Sb segregated to a substitutional site at the Σ5 (210)[001] STGB in fcc Cu, one Sb atom per 0.14 nm² of boundary, pulled along its normal at 0 K with the lateral lattice held, 30-site bicrystal 3.6 Å across at its narrowest with boundaries 12 Å apart, strain counted from the clean bicrystal's length / DFT-r2SCAN / distance between the Cu-Cu neighbours that the load stretches most (at 0% strain): 2.43 Å / radius of the largest void, to the nearest nucleus (at 0% strain): 2.2 Å